First-principles data

With r²SCAN, we obtain for O₆PaRa₂Sb in No. 148 a magnetic moment of 0.00 μB per atom.
With r²SCAN, we obtain for V3Al in I4/m a magnetic moment of 0.00 μB per atom.
With r²SCAN, we obtain for Gd₂IrRu₃ in No. 194 a magnetic moment of 2.18 μB per atom.
Calculations on Fe3Ti5O12 in P1 with r2SCAN+U (remark: the magnetic order is undecided) yield a magnetic moment of 0.10 μB per atom.
Calculations on aluminium oxyfluoride in No. 109 with r2SCAN+D4 yield a magnetic moment of 0.00 μB per atom.
Calculations on Be₂MgP₂ in No. 164 with r2SCANh yield a magnetic moment of 0.00 μB per atom.
With PBE, we obtain for CaMgNi₃Si in No. 160 a magnetic moment of 0.00 μB per atom.
Calculations on Au₂BaS₄Sn in No. 20 with r2SCAN+rVV10 yield a magnetic moment of 0.00 μB per atom.